DFT results

Calculations on tetragonal As1 O2 (I4<sub>1</sub>/amd) with WC yield a computed energy band gap of 0.0 eV. With DFT (PBEsol), we obtain for trigonal Al3 As6 Ga2 In1 (P3m1) (cell parameters taken from InGa<sub>2</sub>Al<sub>3</sub>P<sub>6</sub>) a Hill-averaged shear modulus G<sub>H</sub> of 33.21 GPa, a Hill Young's modulus E<sub>H</sub> of 90.46 GPa, an elastic stiffness coefficient c<sub>11</sub> of 157.2 GPa, an elastic stiffness coefficient c<sub>12</sub> of 92.65 GPa and an elastic stiffness coefficient c<sub>13</sub> of 72.04 GPa. Calculations on Co2PdSiO4 (Fmm2) (-3% biaxial strain in the (001) plane) with DFT (PBEsol) yield a computed energy band gap of 0.0 eV. With r2SCAN meta-GGA, we obtain for PuSe2 (P4/nmm) a computed energy band gap of 0.0 eV.